Relaxed structures from a DFT study of Sb substituting for Si at the coincidence interface of C54 TiSi2(001) with bcc Ta(110)

They can include metastable forms and reference structures, such as a clean host or a free molecule. Learned potentials proposed many of the starting structures, and made any amorphous part.

A periodic cell (SbSi71Ta60Ti36), relaxed in r2SCAN with the first 33 atoms held:
168
Lattice="7.1153 4.1324 0 -7.2 12.3972 0 -0.6965 -0.1469 22.2986" pbc="T T T"
Ta 2.035 4.507 18.835
Ta 0.564 1.54 19.219
Ta -2.115 6.433 19.221
Ta 0.659 7.025 19.24
Ta 3.507 7.469 19.218
Ta -0.79 9.544 19.167
Ta -2.353 11.867 19.162
Ta -3.794 14.383 19.241
Ta -1.022 14.981 19.207
Ta -0.773 4.052 19.287
Ta 4.842 4.965 19.277
Ta -3.633 8.828 19.296
Ta 0.491 12.584 19.294
Ta 2.095 10.055 19.424
Ta -5.242 11.346 19.424
Si 4.44 3.232 21.324
Si -0.367 5.791 21.334
Si -2.848 10.268 21.32
Si -0.292 11.151 21.319
Si 2.057 1.671 21.457
Si -0.278 2.968 21.527
Ti 2.036 4.512 21.451
Si 4.355 6.055 21.519
Si -3.042 7.256 21.472
Si 2.013 7.353 21.452
Si -0.079 14.169 21.454
Ti -0.282 0.277 21.595
Ti -2.762 4.611 21.595
Ti -0.439 8.493 21.567
Ti -2.695 12.928 21.564
Ti -5.122 8.642 21.68
Si 1.973 9.988 21.915
Si -5.097 11.433 21.916
Si 3.979 4.001 1.295
Si 1.485 5.324 1.288
Ti -0.861 6.707 1.323
Ti -0.873 15.02 1.306
Ti 1.575 2.575 1.389
Si -0.776 3.963 1.376
Si 6.238 5.369 1.363
Ti 3.886 6.75 1.388
Si 1.533 8.116 1.368
Si -0.929 9.45 1.36
Si -0.804 12.276 1.352
Si -3.27 13.617 1.37
Si -3.207 8.125 1.482
Si 3.904 9.459 1.516
Ti -3.159 10.841 1.523
Ti 1.425 10.88 1.516
Si -5.637 12.271 1.515
Si 1.464 13.6 1.465
Ti -0.843 2.597 3.541
Ti 3.918 2.622 3.503
Si 1.578 4.008 3.487
Si 6.325 3.999 3.487
Si -0.89 5.325 3.514
Si 3.855 5.322 3.484
Ti 1.524 6.707 3.479
Si -0.823 8.121 3.497
Ti -0.858 10.871 3.524
Si -3.239 12.301 3.546
Si -0.906 13.627 3.477
Si 1.512 1.241 3.58
Ti -3.211 6.723 3.601
Si 3.936 8.108 3.585
Si 1.493 9.427 3.56
Si -3.258 9.463 3.628
Ti -5.606 10.864 3.591
Si 1.56 12.266 3.586
Ti 0.342 4.63 5.63
Ti 5.086 4.687 5.62
Si 2.734 6.055 5.627
Si 0.317 7.42 5.601
Si -6.873 11.609 5.631
Si -2.099 11.621 5.632
Ti 0.314 12.957 5.64
Si -2.052 14.312 5.605
Si 0.381 1.943 5.706
Si -2.084 3.264 5.711
Si 2.674 3.275 5.653
Si -4.439 7.417 5.683
Ti -2.019 8.744 5.712
Ti 2.705 8.787 5.713
Si -4.381 10.223 5.724
Si 0.385 10.21 5.652
Ti -4.45 12.941 5.683
Si -1.962 6.01 5.75
Si 0.291 6.078 7.612
Si 5.113 3.252 7.652
Si 0.274 14.392 7.675
Si 2.751 1.946 7.819
Ti 2.553 4.692 7.8
Si 5.067 6.03 7.806
Si 2.606 7.321 7.835
Ti -4.287 8.775 7.808
Ti 0.444 8.845 7.777
Si 2.777 10.249 7.811
Si 0.459 11.644 7.782
Ti 0.338 0.538 7.857
Si 0.21 3.267 7.89
Si -4.54 11.617 7.883
Ti -2.062 13.002 7.851
Ti -2.129 4.616 7.991
Si -1.994 7.221 7.993
Sb -1.905 10.207 7.984
Si 3.995 3.891 9.588
Si -5.674 9.618 9.6
Si 2.726 8.808 9.834
Ti 1.439 2.319 9.932
Ti 0.715 6.986 9.857
Ti -0.923 14.981 9.86
Ti 3.834 6.545 9.982
Ti 1.584 11.083 9.951
Si 6.09 5.21 10.09
Ti -3.246 11.161 10.05
Si -0.628 12.389 10.114
Si -3.257 13.815 10.149
Si -0.871 3.869 10.219
Si -5.73 12.059 10.154
Si -1.84 6.219 10.287
Si -0.41 9.348 10.268
Si -3.566 8.637 10.448
Si 1.897 4.75 10.474
Ta 4.143 3.531 12.096
Ta -5.861 9.81 12.111
Ta -2.902 4.821 12.186
Ta -1.437 7.901 12.241
Ta 1.384 8.551 12.2
Ta -1.475 2.404 12.298
Ta -0.088 5.491 12.266
Ta -0.167 10.967 12.28
Ta -7.287 12.326 12.309
Ta -4.455 12.865 12.268
Ta -1.655 13.413 12.303
Ta -4.343 7.268 12.436
Ta 1.329 3.062 12.475
Ta 2.745 6.085 12.48
Ta -2.996 10.283 12.495
Ta 0.604 1.405 14.645
Ta -0.789 3.959 14.616
Ta 2.067 4.497 14.628
Ta 4.892 5.033 14.578
Ta -2.211 6.415 14.597
Ta 0.626 7.021 14.59
Ta 3.519 7.595 14.628
Ta -0.832 9.454 14.626
Ta -5.175 11.328 14.606
Ta 0.558 12.478 14.603
Ta -3.731 14.392 14.572
Ta -0.908 14.94 14.603
Ta -3.723 8.877 14.679
Ta 1.993 10 14.654
Ta -2.309 11.936 14.652
Ta -1.507 2.429 16.927
Ta 1.304 2.918 16.865
Ta 4.185 3.508 16.874
Ta -2.918 4.934 16.915
Ta -0.102 5.495 16.888
Ta 2.804 6.08 16.857
Ta -1.514 7.943 16.9
Ta 1.337 8.559 16.928
Ta -3.03 10.4 16.924
Ta -0.131 11.001 16.919
Ta -7.31 12.324 16.899
Ta -4.475 12.837 16.929
Ta -1.62 13.449 16.885
Ta -4.407 7.388 16.975
Ta -5.86 9.864 16.96

A periodic cell (SbSi71Ta60Ti36), relaxed in r2SCAN with the first 33 atoms held:
168
Lattice="7.1153 4.1324 0 -7.2 12.3972 0 -0.6965 -0.1469 22.2986" pbc="T T T"
Ta 2.035 4.507 18.835
Ta 0.564 1.54 19.219
Ta -2.115 6.433 19.221
Ta 0.659 7.025 19.24
Ta 3.507 7.469 19.218
Ta -0.79 9.544 19.167
Ta -2.353 11.867 19.162
Ta -3.794 14.383 19.241
Ta -1.022 14.981 19.207
Ta -0.773 4.052 19.287
Ta 4.842 4.965 19.277
Ta -3.633 8.828 19.296
Ta 0.491 12.584 19.294
Ta 2.095 10.055 19.424
Ta -5.242 11.346 19.424
Si 4.44 3.232 21.324
Si -0.367 5.791 21.334
Si -2.848 10.268 21.32
Si -0.292 11.151 21.319
Si 2.057 1.671 21.457
Si -0.278 2.968 21.527
Ti 2.036 4.512 21.451
Si 4.355 6.055 21.519
Si -3.042 7.256 21.472
Si 2.013 7.353 21.452
Si -0.079 14.169 21.454
Ti -0.282 0.277 21.595
Ti -2.762 4.611 21.595
Ti -0.439 8.493 21.567
Ti -2.695 12.928 21.564
Ti -5.122 8.642 21.68
Si 1.973 9.988 21.915
Si -5.097 11.433 21.916
Si 3.964 3.947 1.299
Si 1.473 5.272 1.292
Ti -0.878 6.655 1.325
Ti -0.889 14.969 1.314
Ti 1.555 2.527 1.401
Si -0.791 3.91 1.378
Si 6.221 5.312 1.369
Ti 3.87 6.695 1.383
Si 1.517 8.063 1.363
Si -0.946 9.399 1.359
Si -0.818 12.232 1.351
Si -3.284 13.561 1.382
Si -3.225 8.078 1.477
Si 3.886 9.403 1.508
Ti -3.178 10.797 1.528
Ti 1.405 10.833 1.511
Si -5.653 12.218 1.522
Si 1.448 13.553 1.467
Ti -0.838 2.525 3.543
Ti 3.913 2.558 3.513
Si 1.57 3.947 3.518
Si 6.332 3.93 3.5
Si -0.885 5.257 3.522
Si 3.852 5.254 3.48
Ti 1.521 6.648 3.48
Si -0.834 8.052 3.501
Si 1.475 9.369 3.541
Ti -0.875 10.809 3.515
Si -0.914 13.558 3.49
Si 1.516 1.168 3.598
Ti -3.23 6.657 3.583
Si 3.934 8.034 3.566
Si -3.272 9.397 3.623
Ti -5.613 10.798 3.598
Si -3.227 12.226 3.583
Si 1.537 12.207 3.588
Ti 5.073 4.575 5.616
Si 2.718 5.956 5.626
Si 0.292 7.294 5.612
Si 0.34 10.111 5.629
Si -2.075 14.191 5.612
Si 0.37 1.829 5.722
Si 2.663 3.169 5.667
Ti 0.318 4.553 5.694
Si -2.001 5.911 5.697
Si 5.022 7.287 5.688
Ti -2.041 8.668 5.717
Ti 2.681 8.677 5.663
Si -4.395 10.105 5.725
Si -2.101 11.43 5.689
Si 2.651 11.443 5.666
Ti -4.465 12.821 5.721
Ti 0.293 12.85 5.665
Si 0.232 15.617 5.669
Si 5.165 3.128 7.662
Si 0.275 6.015 7.735
Ti 0.371 8.757 7.723
Si 2.751 10.088 7.749
Si 0.302 14.263 7.725
Si 2.771 1.809 7.85
Ti 2.566 4.59 7.794
Si 5.099 5.912 7.772
Si 2.607 7.24 7.793
Ti -4.307 8.644 7.787
Si 0.266 11.433 7.775
Ti -2.071 12.834 7.821
Ti 0.383 0.404 7.896
Si 0.236 3.154 7.909
Ti -2.131 4.504 7.913
Si -2.047 7.194 7.868
Si -1.963 10.09 7.859
Si -4.455 11.42 7.928
Si 3.971 3.712 9.573
Si 2.952 8.657 9.818
Ti 3.883 6.383 9.905
Ti 0.886 7.115 9.886
Ti 1.532 10.625 9.873
Ti -0.902 14.884 9.912
Ti 1.49 2.26 9.963
Si -1.472 6.057 10.046
Si -3.129 7.922 10.002
Sb -5.607 9.18 10.009
Ti -3.152 10.668 10.042
Si -0.973 12.113 9.984
Si 6.08 5.119 10.086
Si -0.683 9.354 10.115
Si -3.22 13.556 10.118
Si -0.875 3.701 10.15
Si -5.612 12.034 10.19
Si 1.911 4.737 10.451
Ta 4.138 3.63 12.085
Ta -2.95 4.988 12.131
Ta -1.552 7.983 12.143
Ta -0.117 5.559 12.211
Ta 1.297 8.678 12.158
Ta -0.192 11.026 12.214
Ta -1.524 2.464 12.283
Ta -4.436 7.571 12.287
Ta -7.296 12.449 12.336
Ta -4.475 13.014 12.324
Ta -1.613 13.488 12.311
Ta 2.71 6.221 12.386
Ta -5.855 10.156 12.43
Ta 1.289 3.138 12.455
Ta -3.003 10.505 12.663
Ta -2.241 6.484 14.535
Ta 0.596 7.091 14.536
Ta -0.828 4.039 14.589
Ta 2.029 4.59 14.61
Ta 4.841 5.116 14.562
Ta 3.483 7.678 14.577
Ta -0.844 9.512 14.576
Ta 1.998 10.095 14.557
Ta 0.546 12.557 14.636
Ta -3.752 14.505 14.589
Ta -0.922 15.035 14.637
Ta 0.571 1.515 14.667
Ta -3.745 8.928 14.674
Ta -5.176 11.467 14.715
Ta -2.287 12.037 14.672
Ta 2.776 6.13 16.843
Ta -1.534 2.484 16.919
Ta 1.271 2.979 16.866
Ta 4.169 3.559 16.87
Ta -2.937 4.975 16.887
Ta -0.118 5.54 16.872
Ta -1.527 7.97 16.879
Ta 1.321 8.595 16.891
Ta -0.121 11.017 16.918
Ta -7.33 12.376 16.92
Ta -1.615 13.488 16.904
Ta -4.411 7.412 16.951
Ta -5.861 9.901 17
Ta -3.018 10.426 16.951
Ta -4.482 12.891 16.963

A slab (SbSi71Ta60Ti36), relaxed in r2SCAN with the first 33 atoms held:
168
Lattice="7.1153 4.1324 0 -7.2 12.3972 0 0 0 33.49" pbc="T T F"
Ta 2.035 4.507 12.971
Ta -0.79 9.544 13.303
Ta -2.353 11.867 13.297
Ta -1.022 14.981 13.343
Ta 0.564 1.54 13.354
Ta 3.406 1.986 13.377
Ta -0.773 4.052 13.422
Ta 4.842 4.965 13.412
Ta -2.115 6.433 13.356
Ta 0.659 7.025 13.376
Ta 3.507 7.469 13.354
Ta -3.633 8.828 13.431
Ta 0.491 12.584 13.43
Ta 2.095 10.055 13.56
Ta -5.242 11.346 13.56
Si 4.44 3.232 15.46
Si -0.367 5.791 15.47
Si -2.848 10.268 15.456
Si -0.292 11.151 15.455
Si 2.057 1.671 15.593
Ti 2.036 4.512 15.587
Si -3.042 7.256 15.608
Si 2.013 7.353 15.588
Si -0.079 14.169 15.589
Si -0.278 2.968 15.663
Ti 6.833 4.409 15.73
Si 4.355 6.055 15.655
Ti -0.439 8.493 15.702
Ti 4.353 8.743 15.731
Ti -2.695 12.928 15.699
Ti 1.993 12.774 15.815
Si 1.973 9.988 16.05
Si -5.097 11.433 16.051
Ta 1.314 2.972 6.508
Ta 4.163 3.527 6.511
Ta -0.099 5.486 6.513
Ta 2.75 6.041 6.508
Ta 5.59 6.573 6.518
Ta -1.557 7.955 6.532
Ta 1.311 8.522 6.531
Ta 4.16 9.088 6.517
Ta -2.995 10.424 6.543
Ta -0.142 10.983 6.543
Ta 2.704 11.539 6.54
Ta -4.447 12.886 6.529
Ta -1.579 13.453 6.53
Ta 1.275 14.002 6.538
Ta -0.18 16.454 6.515
Ta 0.605 1.456 8.72
Ta -0.817 3.963 8.709
Ta 2.033 4.506 8.686
Ta 4.882 5.051 8.708
Ta -2.239 6.445 8.747
Ta 0.606 7.007 8.72
Ta 3.459 7.557 8.721
Ta -0.834 9.474 8.749
Ta -2.303 11.934 8.747
Ta -3.742 14.402 8.717
Ta -0.898 14.964 8.743
Ta -3.698 8.911 8.771
Ta 2.022 10.036 8.766
Ta -5.159 11.373 8.764
Ta 0.561 12.497 8.77
Ta 1.278 2.923 10.995
Ta 4.162 3.522 11.012
Ta 6.998 4.079 11.043
Ta -0.098 5.489 11.017
Ta 2.787 6.09 10.993
Ta 5.591 6.574 11.049
Ta -1.533 7.944 11.043
Ta 4.183 9.068 11.049
Ta -1.604 13.463 11.036
Ta 1.333 8.558 11.071
Ta -3.012 10.414 11.061
Ta -0.126 10.993 11.063
Ta 2.705 11.528 11.111
Ta -4.469 12.851 11.068
Ta 1.273 14.013 11.108
Si 3.285 3.849 17.737
Si 0.792 5.18 17.739
Ti -1.572 14.866 17.748
Ti 0.88 2.431 17.831
Si -1.467 3.819 17.813
Si 5.544 5.213 17.804
Ti -1.556 6.555 17.762
Ti 3.197 6.599 17.829
Si 0.838 7.96 17.814
Si -1.628 9.288 17.81
Si -1.504 12.126 17.797
Si -3.97 13.459 17.814
Si -3.897 7.972 17.91
Si -6.334 12.118 17.948
Si 0.765 13.448 17.899
Si 3.204 9.308 17.953
Ti -3.858 10.691 17.958
Ti 0.726 10.726 17.953
Si 5.645 3.845 19.934
Si 0.888 3.865 19.948
Si 3.174 5.167 19.939
Si -1.503 7.955 19.948
Si -1.617 13.47 19.929
Si 0.834 1.083 20.003
Ti 3.227 2.469 19.951
Si -1.582 5.173 19.953
Ti 0.839 6.56 19.955
Ti 5.585 6.581 19.97
Si 3.243 7.957 20.017
Si 0.789 9.279 20.005
Ti -1.562 10.71 19.971
Ti 3.192 10.709 20.033
Si -3.913 12.137 20.007
Si 0.843 12.114 20.029
Ti 0.816 14.837 20.025
Si -3.965 9.304 20.055
Si -0.305 1.786 22.09
Si 1.999 3.151 22.104
Ti -0.34 4.523 22.108
Ti 4.414 4.513 22.079
Si -2.667 5.9 22.14
Si 2.078 5.904 22.114
Si -0.383 7.241 22.118
Si 4.367 7.243 22.134
Ti -2.716 8.626 22.137
Ti 2.011 8.639 22.136
Si -0.34 10.033 22.106
Si -2.799 11.38 22.11
Si 1.959 11.423 22.131
Ti -5.16 12.773 22.118
Ti -0.402 12.783 22.096
Si -2.751 14.167 22.08
Si -0.454 15.506 22.075
Si -5.081 10.026 22.171
Si 2.058 1.783 24.239
Si -0.337 3.115 24.235
Si 4.349 3.114 24.208
Ti 6.799 4.48 24.184
Si -0.257 5.909 24.237
Si 4.47 5.865 24.245
Si -2.886 7.218 24.238
Si 2.077 10.104 24.232
Si -0.385 11.423 24.224
Ti -2.774 12.787 24.248
Si -0.352 14.172 24.21
Ti 2.02 4.541 24.328
Si 1.999 7.227 24.279
Ti 4.36 8.607 24.335
Ti -0.271 8.688 24.261
Si -2.712 10.004 24.288
Si -5.184 11.399 24.296
Ti 2.024 12.774 24.337
Si -1.794 6.161 26.07
Si 2.42 8.781 26.236
Si -1.475 3.491 26.345
Ti 0.769 10.682 26.347
Si -1.469 12.062 26.335
Si -4.087 13.495 26.349
Ti -1.649 14.766 26.322
Ti 0.801 2.345 26.4
Si 3.276 3.67 26.433
Si 5.628 5.016 26.367
Ti 3.284 6.381 26.405
Ti 0.483 7.12 26.392
Si -1.541 9.555 26.404
Ti -3.88 10.801 26.387
Si -6.417 12.06 26.407
Si 0.649 13.548 26.399
Si 1.294 4.757 26.999
Sb -4.289 8.184 27.181

A slab (SbSi71Ta60Ti36), relaxed in r2SCAN with the first 33 atoms held:
168
Lattice="7.1153 4.1324 0 -7.2 12.3972 0 0 0 33.49" pbc="T T F"
Ta 2.035 4.507 12.971
Ta -0.79 9.544 13.303
Ta -2.353 11.867 13.297
Ta -1.022 14.981 13.343
Ta 0.564 1.54 13.354
Ta 3.406 1.986 13.377
Ta -0.773 4.052 13.422
Ta 4.842 4.965 13.412
Ta -2.115 6.433 13.356
Ta 0.659 7.025 13.376
Ta 3.507 7.469 13.354
Ta -3.633 8.828 13.431
Ta 0.491 12.584 13.43
Ta 2.095 10.055 13.56
Ta -5.242 11.346 13.56
Si 4.44 3.232 15.46
Si -0.367 5.791 15.47
Si -2.848 10.268 15.456
Si -0.292 11.151 15.455
Si 2.057 1.671 15.593
Ti 2.036 4.512 15.587
Si -3.042 7.256 15.608
Si 2.013 7.353 15.588
Si -0.079 14.169 15.589
Si -0.278 2.968 15.663
Ti 6.833 4.409 15.73
Si 4.355 6.055 15.655
Ti -0.439 8.493 15.702
Ti 4.353 8.743 15.731
Ti -2.695 12.928 15.699
Ti 1.993 12.774 15.815
Si 1.973 9.988 16.05
Si -5.097 11.433 16.051
Ta 1.314 2.972 6.508
Ta 4.163 3.527 6.512
Ta -0.099 5.486 6.513
Ta 2.75 6.041 6.508
Ta 5.59 6.573 6.518
Ta -1.557 7.955 6.532
Ta 1.311 8.522 6.531
Ta 4.16 9.089 6.517
Ta -2.995 10.424 6.543
Ta -0.142 10.983 6.543
Ta 2.703 11.539 6.54
Ta -4.448 12.887 6.529
Ta -1.579 13.453 6.53
Ta 1.275 14.002 6.538
Ta -0.181 16.454 6.515
Ta 0.605 1.456 8.72
Ta -0.818 3.963 8.709
Ta 2.032 4.506 8.686
Ta 4.882 5.051 8.708
Ta -2.239 6.445 8.747
Ta 0.606 7.007 8.72
Ta 3.459 7.557 8.721
Ta -0.834 9.474 8.749
Ta -2.303 11.934 8.747
Ta -3.742 14.402 8.717
Ta -0.898 14.964 8.742
Ta -3.698 8.911 8.771
Ta 2.022 10.036 8.766
Ta -5.159 11.373 8.764
Ta 0.56 12.497 8.77
Ta 1.278 2.922 10.995
Ta 4.162 3.523 11.012
Ta 6.998 4.079 11.043
Ta -0.098 5.489 11.017
Ta 2.787 6.09 10.993
Ta 5.591 6.574 11.049
Ta -1.533 7.944 11.043
Ta 4.182 9.069 11.049
Ta -1.605 13.463 11.036
Ta 1.332 8.558 11.07
Ta -3.013 10.414 11.061
Ta -0.126 10.993 11.063
Ta 2.705 11.528 11.111
Ta -4.469 12.851 11.068
Ta 1.272 14.013 11.108
Si 3.285 3.849 17.74
Si 0.791 5.181 17.741
Ti 0.878 2.434 17.83
Si -1.466 3.82 17.812
Si 5.543 5.214 17.804
Ti -1.558 6.555 17.764
Ti 3.196 6.598 17.829
Si 0.838 7.958 17.814
Si -1.628 9.288 17.809
Si -1.502 12.128 17.797
Si -3.971 13.464 17.814
Ti -1.572 14.866 17.751
Si -3.899 7.974 17.908
Si 3.204 9.306 17.95
Si -6.336 12.121 17.946
Si 0.767 13.449 17.896
Ti -3.857 10.694 17.96
Ti 0.726 10.726 17.95
Si 5.644 3.846 19.939
Si 3.173 5.168 19.941
Si -1.62 13.47 19.933
Si 0.829 1.084 20.002
Ti 3.229 2.467 19.958
Si 0.887 3.863 19.951
Si -1.581 5.174 19.957
Ti 0.839 6.562 19.959
Ti 5.586 6.582 19.969
Si -1.503 7.957 19.951
Si 3.246 7.956 20.014
Si 0.792 9.278 20.001
Ti -1.561 10.711 19.971
Ti 3.196 10.709 20.025
Si -3.916 12.137 20.008
Si 0.839 12.115 20.023
Ti 0.809 14.84 20.016
Si -3.962 9.307 20.055
Si -0.308 1.785 22.091
Si 2 3.153 22.106
Ti -0.34 4.525 22.113
Ti 4.413 4.509 22.084
Si -2.666 5.907 22.14
Si 2.081 5.907 22.117
Si -0.381 7.242 22.129
Si 4.368 7.242 22.131
Ti -2.712 8.627 22.146
Ti 2.011 8.634 22.128
Si -5.085 10.045 22.143
Si -0.338 10.02 22.101
Si -2.793 11.388 22.125
Si 1.968 11.418 22.108
Ti -5.163 12.78 22.115
Ti -0.399 12.781 22.098
Si -2.747 14.162 22.095
Si -0.454 15.502 22.079
Si 2.05 1.787 24.238
Si -0.348 3.116 24.24
Si 4.349 3.115 24.218
Ti 6.795 4.478 24.188
Si -0.242 5.927 24.244
Si 4.465 5.868 24.247
Si 2.068 10.1 24.209
Si -0.369 11.392 24.221
Si -0.347 14.164 24.228
Ti 2.018 4.543 24.328
Si -2.914 7.227 24.259
Si 1.992 7.24 24.29
Ti 4.364 8.612 24.319
Ti -0.281 8.689 24.275
Si -2.707 10.039 24.272
Si -5.181 11.397 24.279
Ti -2.77 12.78 24.284
Ti 2.011 12.795 24.274
Si -1.78 6.155 26.063
Si 2.466 8.818 26.236
Si -1.489 3.51 26.347
Si -1.376 12.064 26.323
Ti -1.643 14.768 26.322
Ti 0.79 2.357 26.405
Si 3.269 3.677 26.445
Si 5.621 5.022 26.362
Ti 3.282 6.388 26.41
Ti 0.499 7.163 26.432
Ti -3.891 10.745 26.357
Ti 0.866 10.76 26.365
Si -6.388 12.053 26.406
Si -4.142 13.496 26.351
Si 0.719 13.562 26.44
Si -4.38 8.241 26.736
Sb -1.464 9.3 26.944
Si 1.282 4.77 26.997

A slab (SbSi71Ta60Ti36), relaxed in r2SCAN with the first 33 atoms held:
168
Lattice="7.1153 4.1324 0 -7.2 12.3972 0 0 0 33.49" pbc="T T F"
Ta 2.035 4.507 12.971
Ta -0.79 9.544 13.303
Ta -2.353 11.867 13.297
Ta -1.022 14.981 13.343
Ta 0.564 1.54 13.354
Ta 3.406 1.986 13.377
Ta -0.773 4.052 13.422
Ta 4.842 4.965 13.412
Ta -2.115 6.433 13.356
Ta 0.659 7.025 13.376
Ta 3.507 7.469 13.354
Ta -3.633 8.828 13.431
Ta 0.491 12.584 13.43
Ta 2.095 10.055 13.56
Ta -5.242 11.346 13.56
Si 4.44 3.232 15.46
Si -0.367 5.791 15.47
Si -2.848 10.268 15.456
Si -0.292 11.151 15.455
Si 2.057 1.671 15.593
Ti 2.036 4.512 15.587
Si -3.042 7.256 15.608
Si 2.013 7.353 15.588
Si -0.079 14.169 15.589
Si -0.278 2.968 15.663
Ti 6.833 4.409 15.73
Si 4.355 6.055 15.655
Ti -0.439 8.493 15.702
Ti 4.353 8.743 15.731
Ti -2.695 12.928 15.699
Ti 1.993 12.774 15.815
Si 1.973 9.988 16.05
Si -5.097 11.433 16.051
Sb -0.84 9.475 4.412
Ta 1.318 2.97 6.513
Ta 4.163 3.528 6.516
Ta -0.067 5.446 6.516
Ta 2.781 6.038 6.493
Ta 5.602 6.564 6.523
Ta -1.596 7.849 6.51
Ta 1.307 8.527 6.478
Ta 4.181 9.06 6.504
Ta -2.986 10.419 6.492
Ta -0.102 11.09 6.525
Ta -4.48 12.886 6.513
Ta -1.611 13.491 6.532
Ta 1.255 14.028 6.526
Ta -0.191 16.461 6.519
Ta 2.707 11.539 6.558
Ta 0.608 1.456 8.73
Ta -0.816 3.955 8.72
Ta 2.034 4.508 8.685
Ta 4.88 5.05 8.718
Ta 0.614 7.001 8.7
Ta 3.459 7.553 8.714
Ta -0.832 9.473 8.712
Ta -2.309 11.938 8.729
Ta -3.743 14.399 8.716
Ta -2.245 6.426 8.763
Ta -3.698 8.92 8.765
Ta 2.024 10.028 8.763
Ta -5.157 11.377 8.758
Ta 0.571 12.514 8.785
Ta -0.898 14.972 8.755
Ta 1.282 2.923 10.997
Ta 4.162 3.52 11.015
Ta 6.996 4.08 11.05
Ta -0.102 5.493 11.014
Ta 2.786 6.094 10.993
Ta -1.53 7.948 11.037
Ta -1.6 13.458 11.032
Ta 5.594 6.574 11.055
Ta 1.324 8.558 11.062
Ta 4.173 9.06 11.052
Ta -3.003 10.41 11.054
Ta -0.126 10.992 11.058
Ta 2.708 11.528 11.106
Ta -4.466 12.845 11.066
Ta 1.281 14.021 11.111
Si 3.289 3.853 17.738
Si 0.79 5.181 17.745
Ti 0.883 2.434 17.829
Si -1.465 3.817 17.817
Si 5.543 5.215 17.808
Ti -1.561 6.55 17.761
Ti 3.197 6.598 17.83
Si 0.841 7.951 17.822
Si -1.628 9.28 17.806
Si -1.505 12.124 17.795
Si -3.966 13.463 17.816
Ti -1.567 14.866 17.751
Si -3.903 7.965 17.906
Si -6.331 12.128 17.945
Si 0.769 13.446 17.898
Si 3.198 9.299 17.954
Ti -3.856 10.692 17.951
Ti 0.725 10.716 17.958
Si 5.655 3.847 19.939
Si 3.173 5.173 19.944
Si -1.502 7.946 19.946
Si -1.61 13.466 19.93
Si 0.834 1.087 20.008
Ti 3.232 2.475 19.954
Si 0.898 3.86 19.955
Si -1.589 5.172 19.955
Ti 0.833 6.554 19.976
Ti 5.59 6.58 19.983
Si 3.239 7.951 20.028
Si -3.964 9.306 20.032
Si 0.785 9.27 20.021
Ti -1.559 10.701 19.963
Ti 3.188 10.703 20.028
Si -3.91 12.136 19.996
Si 0.833 12.115 20.029
Ti 0.81 14.846 20.011
Si -0.286 1.797 22.117
Si 2.007 3.152 22.134
Ti -0.343 4.512 22.097
Ti 4.427 4.526 22.073
Si -2.677 5.888 22.146
Si 2.067 5.876 22.138
Si -0.39 7.235 22.148
Si 4.37 7.256 22.137
Ti -2.734 8.609 22.106
Si -5.1 10.016 22.114
Si -0.351 10.011 22.146
Si -2.782 11.349 22.103
Si 1.934 11.383 22.114
Ti -5.125 12.797 22.111
Ti -0.409 12.772 22.113
Si -2.733 14.193 22.055
Si -0.425 15.535 22.099
Ti 2 8.628 22.157
Si 4.429 3.122 24.191
Ti 6.875 4.509 24.243
Si -0.281 5.846 24.226
Si 4.46 5.874 24.224
Si -2.966 7.242 24.214
Si -2.677 10.013 24.232
Si -5.059 11.369 24.219
Ti -2.719 12.817 24.169
Ti 1.985 12.778 24.249
Si -0.29 14.177 24.214
Si 2.151 1.765 24.286
Si -0.328 3.151 24.27
Si 1.975 7.216 24.285
Ti -0.331 8.627 24.34
Si 2.003 10.126 24.269
Si -0.451 11.389 24.288
Ti 2.027 4.53 24.393
Ti 4.308 8.618 24.355
Si -1.815 6.43 26.024
Si 5.593 5.178 26.309
Si 2.151 8.765 26.267
Ti -3.797 10.682 26.329
Si -6.053 12.009 26.346
Ti -1.467 14.896 26.305
Ti 0.851 2.349 26.403
Si -1.409 3.655 26.372
Si 3.503 3.702 26.413
Ti 3.331 6.476 26.393
Ti 0.606 6.721 26.395
Ti 0.715 10.841 26.414
Si -1.575 12.2 26.42
Si -3.808 13.469 26.386
Si 0.753 13.585 26.416
Si -4.36 8.19 26.748
Si 1.623 4.644 27.246
